Simulation summary

When MoO2Cl2 adsorbed on a full inhibitor layer of trimethoxy(phenyl)silane (bound by SiPh(OMe)3 + H* → SiC8H11O2* + CH4O; 2.1 per nm²), less one molecule per cell, on non-crystalline SiO2 with 4.1 surface OH groups per square nanometer (in-plane cell area 1.45 nm²) is calculated with r²SCAN+rVV10 (remark: not checked against measurements; one patch of a glass that a learned potential made; the reference layer relaxed to a lower form; the slab has a lower form), the E_ads of the molecule (negative = bound) is -0.96 eV.
We ran optB88-vdW//r²SCAN+rVV10 on HfCl4 adsorbed on a full inhibitor layer of butanoic acid (bound by nPrCOOH → C4H7O2* + ½ H2; 6.3 per nm²) on bare ruthenium(0001) (in-plane cell area 1.57 nm²) (remark: not checked against measurements) and found that its E_ads of the molecule (negative = bound) is -0.46 eV.
When phenol adsorbed on a-Si3N4 surface bearing 4.3 NH2 groups and 4.3 NH groups per nm² (in-plane cell area 1.16 nm²) is calculated with rev-vdW-DF2//r²SCAN+rVV10 (remark: not checked against measurements; one patch of a glass that a learned potential made; the slab has a lower form), the E_ads of the molecule (negative = bound) is -1.01 eV.
We ran optB88-vdW//r²SCAN+rVV10 on acetic acid adsorbed on bare tungsten(110) (in-plane cell area 1.13 nm²) (remark: not checked against measurements; the adsorbed molecule has a nearly broken bond) and found that its E_ads of the molecule (negative = bound) is -1.83 eV.
We ran optB88-vdW//r²SCAN+rVV10 on HfCl4 adsorbed on a full inhibitor layer of trimethoxy(propyl)silane (bound by Si(nPr)(OMe)3 → SiC5H13O2* + CH3O*; 1.3 per nm²), less one molecule per cell, on bare TiSi2 (C54) (001) (in-plane cell area 1.57 nm²) (remark: not checked against measurements; the slab has a lower form) and found that its E_ads of the molecule (negative = bound) is -3.74 eV.
We ran optB88-vdW//r²SCAN+rVV10 on WF6 adsorbed on a full inhibitor layer of aniline (bound by aniline + OH* → C6H6N* + H2O; 4.5 per nm²), less one molecule per cell, on amorphous Al2O3 with 7.2 OH per nm² (1.11 nm² cell) (remark: not checked against measurements; one patch of a glass that a learned potential made; the slab has a lower form) and found that its E_ads of the molecule (negative = bound) is -0.82 eV.
When tetrakis(dimethylamido)hafnium adsorbed on a full inhibitor layer of aniline (bound by aniline → C6H6N* + ½ H2; 4.5 per nm²) on bare (100) face of TiN (in-plane cell area 1.78 nm²) is calculated with r²SCAN+rVV10 (remark: not checked against measurements; its electronic state is in doubt), the E_ads of the molecule (negative = bound) is -0.69 eV.
We ran r²SCAN+rVV10 on (tert-butylimido)tris(dimethylamido)tantalum adsorbed on bare molybdenum(110) (in-plane cell area 1.12 nm²) and found that its E_ads of the molecule (negative = bound) is -4.12 eV.
When HfCl4 adsorbed on a full inhibitor layer of CF3COOH (bound by CF3COOH → C2O2F3* + ½ H2; 6.1 per nm²) on bare copper(111) (in-plane cell area 1.48 nm²) is calculated with rev-vdW-DF2//r²SCAN+rVV10 (remark: not checked against measurements), the E_ads of the molecule (negative = bound) is -0.29 eV.
We ran HSE06-D3(BJ)//r²SCAN+rVV10 on bis(ethylcyclopentadienyl)ruthenium adsorbed on a full inhibitor layer of acetic acid (bound by AcOH + OH* → C2H3O2* + H2O; 5.7 per nm²), less one molecule per cell, on model of the native oxide film on cobalt, wurtzite CoO(0001) with bridging OH at a surface density of 5.7 nm⁻² (in-plane cell area 1.40 nm²) (remark: not checked against measurements) and found that its E_ads of the molecule (negative = bound) is -0.80 eV.
When (cyclopentadienyl)tris(dimethylamido)hafnium adsorbed on a full inhibitor layer of hexanethiol (bound by HexSH + OH* → C6H13S* + H2O; 4.2 per nm²) on non-crystalline HfO2 with 6.7 surface OH groups per square nanometer (in-plane cell area 1.19 nm²) is calculated with HSE06-D3(BJ)//r²SCAN+rVV10 (remark: not checked against measurements; one patch of a glass that a learned potential made), the E_ads of the molecule (negative = bound) is -0.71 eV.
We ran ωB97M-V//r²SCAN+rVV10 on MoO2Cl2 adsorbed on a full inhibitor layer of ethanol (bound by EtOH + OH* → C2H5O* + H2O; 4.1 per nm²), less one molecule per cell, on non-crystalline TiO2 with 4.1 surface OH groups per square nanometer (in-plane cell area 1.46 nm²) (remark: not checked against measurements; one patch of a glass that a learned potential made) and found that its E_ads of the molecule (negative = bound) is -1.36 eV.